{"formula": "amorphous InGaZnO4 with a low mass density of 5.24 g cm⁻³", "case": "In atom (neighbours O at 2.04, 2.11, 2.13, 2.27 and 2.35 Å; nearest metal Zn at 2.83 Å; 4.79 Å from the defect) at an O vacancy (charge +1; the missing O was bonded to 2 Ga and 2 Zn; nearest metals Ga at 1.7 Å, Zn at 2.1 Å, Zn at 2.3 Å, Ga at 2.6 Å and Zn at 3.5 Å)", "xc": "r²SCAN", "remark": "not checked against measurements; a learned potential made the glass; the structure isn't a minimum in HSE06; this method's Ga and In couplings were 30 to 70% too small in two measured radicals; the isotropic part lacks core polarization; this form is never the stable one in HSE06", "isotropic ¹¹⁵In hyperfine coupling [MHz]": 96.3, "principal ¹¹⁵In hyperfine value (smallest in size) [MHz]": 94.9, "principal ¹¹⁵In hyperfine value (middle in size) [MHz]": 95.0, "principal ¹¹⁵In hyperfine value (largest in size) [MHz]": 99.0}